DFT results

Formula & Symmetry & Method & Elastic modulus C$_{33}$ [GPa] & Elastic modulus C$_{44}$ [GPa] & Elastic modulus C$_{66}$ [GPa] \\
\hline
chalcopyrite CuGaTe2 & I-42d & optB86b-vdW & 71.1 & 32.6 & 33.4 \\